a-InGaO (In:Ga = 2:1), O atom (bonded to 2 In and 1 Ga; 2.46 Å from the defect) at an O vacancy holding two H (charge 0; as two H on metals; the missing O was bonded to 3 In and 1 Ga; nearest metals Ga at 1.9 Å, In at 2.2 Å, In at 2.3 Å, In at 2.5 Å and In at 3.4 Å) by DFT (r2SCAN) (remark: such values missed their lab check; a learned potential made the glass) -> ¹⁷O QCC (C_Q) 3.84 MHz, EFG asymmetry parameter η 0.72
a-InGaZnO (In:Ga:Zn = 1:1:2), Ga atom (bonded to 4 O; 3.76 Å from the defect) at an O vacancy (charge 0; the missing O was bonded to 2 In and 2 Zn; nearest metals Zn at 1.7 Å, In at 1.7 Å, In at 2.3 Å, Zn at 3.0 Å and Ga at 3.5 Å) by DFT (r2SCAN) (remark: not checked against measurements; a learned potential made the glass; the structure isn't a minimum in HSE06; with the core hole its sign may differ) -> Ga 1s binding energy shift without final-state effects, relative to the Ga average in the defect-free film -0.47 eV, ΔE_B(Ga 1s, initial state) with respect to the same site in the defect-free cell -0.02 eV
a-InGaZnO (In:Ga:Zn = 5:1:3), O atom (bonded to 1 In and 2 Zn; 3.46 Å from the defect) at an O vacancy (charge 0; the missing O was bonded to 1 Ga and 2 Zn; nearest metals Ga at 1.6 Å, Zn at 1.7 Å, Zn at 1.7 Å, Zn at 3.0 Å and Zn at 3.2 Å) by DFT (r2SCAN) (remark: such values missed their lab check; a learned potential made the glass) -> ¹⁷O QCC (C_Q) -1.92 MHz, EFG asymmetry parameter η 0.47
a-InGaO (In:Ga = 1:2), O atom (bonded to 3 In and 1 Ga; 2.86 Å from the defect) at an O vacancy holding one H (charge -1; as H on metal; the missing O was bonded to 2 In and 1 Ga; nearest metals Ga at 1.5 Å, In at 2.0 Å, In at 2.4 Å, Ga at 3.0 Å and Ga at 3.4 Å) by DFT (r2SCAN) (remark: not checked against measurements; a learned potential made the glass; metals trap two of the electrons, and in HSE06 such forms are almost never as stable as charge +1; without the cell's charged background, about 0.2 eV higher per unit of positive charge; with the core hole its sign may differ) -> O 1s binding energy shift without final-state effects, relative to the O average in the defect-free film -0.07 eV, ΔE_B(O 1s, initial state) with respect to the same site in the defect-free cell -0.37 eV
a-InGaZnO (In:Ga:Zn = 3:2:1), Ga atom (bonded to 4 O; 2.78 Å from the defect) at interstitial H (charge -1; as a hydroxyl; nearest metals Ga at 2.4 Å, Zn at 2.6 Å, In at 2.7 Å, Ga at 2.8 Å and In at 2.9 Å) by DFT (r2SCAN) (remark: not checked against measurements; a learned potential made the glass; it may ionize in a larger cell; metals trap two of the electrons, and in HSE06 such forms are almost never as stable as charge +1; without the cell's charged background, about 0.2 eV higher per unit of positive charge; with the core hole its sign may differ) -> Ga 1s binding energy shift without final-state effects, relative to the Ga average in the defect-free film -0.23 eV, ΔE_B(Ga 1s, initial state) with respect to the same site in the defect-free cell 0.28 eV
the reaction Ru(acac)3(g) + 3/2 CH3OH(g) → Ru(s) + 6 C2H4(g) + 3 CO2(g) + 3/2 HCHO(g), acac: acetylacetonate by ωB97M(2) with measured sublimation enthalpies (remark: the same calculation in ωB97M-V missed its lab check) -> ΔH_298K for the reaction 3.82 eV
gas-phase reaction IrO2 → Ir + O2 by optB88-vdW//PBE0-D3(BJ) (remark: not checked against measurements; spin-orbit coupling is treated only roughly) -> molar reaction enthalpy at 298 K 532.3 kJ mol⁻¹
gas-phase reaction ZrCpCl3 → ZrCpCl2 + Cl by r2SCAN+rVV10//PBE0-D3(BJ) (remark: not checked against measurements) -> molar reaction enthalpy at 298 K 463.9 kJ mol⁻¹
alpha-quartz O₂Si (space group P3₂21), fluorine replacing oxygen neighboring an oxygen-site vacancy, charge 0, spin 1/2, about C1 symmetry, nucleus: O with 2 Si at 1.61 to 1.62 Å, 3.19 Å from the atom with the most spin by hybrid DFT (HSE06) -> ¹⁷O A_iso -19.0 MHz, b(¹⁷O) in A∥ = a + 2b -2.15 MHz, ¹⁷O quadrupolar coupling constant C_Q -5.48 MHz, EFG asymmetry parameter η 0.18, N↑ − N↓ in the atom's Voronoi cell 0.033 electrons, site-projected net spin of s character (PAW sphere) 0.002 electrons
amorphous form of InGaZnO₄, O atom (bonded to 3 In and 1 Zn; 3.66 Å from the defect) at an O vacancy (charge 0; the missing O was bonded to 1 In and 3 Zn; nearest metals In at 1.5 Å, Zn at 2.0 Å, Zn at 2.1 Å, Zn at 2.2 Å and Ga at 3.9 Å) by HSE06 on r2SCAN geometries (remark: such values missed their lab check; a learned potential made the glass) -> ¹⁷O QCC (C_Q) 2.64 MHz
Al₂Cu (space group I4/mcm), indium replacing aluminum, rich conditions defined by equilibrium with the elemental solids or by vacancy formation energies falling to zero, other intermetallic or compound phases disregarded by RPBE on r2SCAN geometries (remark: not checked against measurements) -> defect formation energy of dissolved In, Cu-rich chemical potentials, bulk In reference 0.46 eV, defect formation energy of dissolved In, Al-rich chemical potentials, bulk In reference 0.68 eV
aqueous [Fe(C6H5O)(H2O)5]²⁺, octahedral, sextet, ligand bound by 1 phenolic O; ligand, in any protonation state: phenolate by B3LYP-D4/C-PCM with no outer waters (remark: a ligand is largely a radical, so the oxidation state is only formal) -> bond length from Fe to the ligand's phenolic O 1.876 Å, minimum Fe–O(H2O) bond distance 2.123 Å, longest Fe–OH2 bond length 2.131 Å
Al-substituted 3C-SiC (F-43m) at a doping level of 1.8×10²¹ atoms/cm³ (3.7% of Si lattice positions), neutral dopants on a regular lattice, r2SCAN cell of the dopant-free crystal by DFT (r2SCAN) (remark: not checked against measurements) -> SOC-induced change in E_VBM − E_F (undoped host, rigid-band approximation, same hole concentration) 0.005 eV
Pd₂Si (space group P6̄2m), stoichiometric compound by r2SCAN + transition-state theory with r2SCAN vibrations (remark: this method missed its lab check on diffusion in compounds; the vibrations may not be converged with the k-points; the crystal distorts easily, so it may depend on the cell; may be far off, as the crystal is nearly unstable; a lower path may exist) -> log₁₀ of the c-axis Si diffusivity for net mass transport (not the tracer diffusivity) in cm²/s at 100 °C -16.2, log₁₀ of the c-axis Si diffusivity for net mass transport (not the tracer diffusivity) in cm²/s at 300 °C -13.1, log₁₀ of the c-axis Si diffusivity for net mass transport (not the tracer diffusivity) in cm²/s at 400 °C -12.5, pre-exponential factor of the net-transport (non-tracer) diffusion coefficient of Si along the c axis 5e-09 cm²/s
tetragonal HfO₂, interstitial nickel by hybrid DFT (HSE06) (remark: a lower state may be missing; less sure for a partly filled d or f shell; the host's gap may be too narrow; this method missed its lab check) -> (1+/2+) double donor level above the valence band 3.66 eV, (1+/2+) double donor level below the conduction band 2.65 eV, (2−/1+) transition level above the valence band 5.11 eV, (2−/1+) transition level below the conduction band 1.21 eV
α-Al₂O₃ (space group R3̄c), chlorine replacing oxygen neighboring chlorine replacing oxygen, net charge +2 e by DFT (r2SCAN) -> net atomic charge from Bader analysis for one Al atom 1.8 Å from the center of the defect 2.50 e, net atomic charge from Bader analysis for one O atom 1.8 Å from the center of the defect -1.66 e, net atomic charge from Bader analysis for one O atom 2.2 Å from the center of the defect -1.67 e, mean Bader charge on 2 O atoms at 2.3 Å from the defect centre -1.65 e, mean Bader charge on 2 Al atoms at 2.7 Å from the defect centre 2.50 e, net atomic charge from Bader analysis for one Al atom 3.0 Å from the center of the defect 2.49 e